Calculated properties

Compound & System & Method & Remark & ΔE$_{seg}$ (reference: solute at its most stable site in bulk Ir, negative = favourable) [eV] \\
\hline
fcc Ir asymmetric Σ75 grain boundary (3 $\bar{4}$ 0)/(2 $\bar{1}$1 10) (52.2°) with interstitial C & MLFF-screened site, rank 145 out of 160 counting from the most stable, areal solute concentration 0.9 atoms/nm² & DFT (PBEsol) & not checked against measurements; it moved off that site as it relaxed & -1.19 \\